Simulation summary

GGA-PBEsol gives the (11-20) YScCTe surface (space group P6_3mc) (9.2 Å thick film) a valence band maximum below the vacuum level of 4.1 eV. r²SCAN predicts that the (010) surface of InSbTe4 (space group C2/m) (6.5 Å film) has a valence band maximum below the vacuum level of 5.0 eV. HSE gives the (11-20) MgTiN2 surface (space group R-3m) (10.5 Å thick film) a valence band maximum below the vacuum level of 4.6 eV. GGA-PBEsol predicts that the (11-20) TlCrVI6 surface (space group P312) (14.2 Å thick film) has a valence band maximum below the vacuum level of 4.9 eV. r²SCAN gives the (110) MoGaO4 surface (space group I4_1md) (4.6 Å thick film) a valence band maximum below the vacuum level of 5.0 eV. HISS gives the (001) ZrSnO4 surface (space group C2/c) (7.6 Å thick film) a valence band maximum below the vacuum level of 8.1 eV. rVV10 gives a 2D form of SnSSe (space group C2/c) (thickness of 3 layers) a valence band maximum below the vacuum level of 6.3 eV. GGA-PBEsol gives the (110) Sn5S6 surface (space group C2/m) (11.8 Å thick film) (remark: doubtful: the cells may differ in a second way, such as a distortion that only some of them made, so their differences needn't come from the stated change) a valence band maximum below the vacuum level of 4.9 eV. LDA predicts that the (010) surface plane of sodium peroxide (NaO) (space group Immm) (4.8 Å thick film) has a valence band maximum below the vacuum level of 3.8 eV. r2SCAN+D3(BJ)-ATM predicts that the (110) surface plane of lithium orthoniobate (Li3NbO4) (space group Pmn2_1) (8.5 Å thick film) has a valence band maximum below the vacuum level of 6.7 eV. LDA gives the (10-11) surface plane of calcium nitride (Ca3N2) (space group P-3m1) (14.8 Å thick film) a valence band maximum below the vacuum level of 2.6 eV. r2SCAN+SOC predicts that the (11-20) Ga5N2P2Sb surface (space group R3m) (7.3 Å thick film) has a valence band maximum below the vacuum level of 4.6 eV.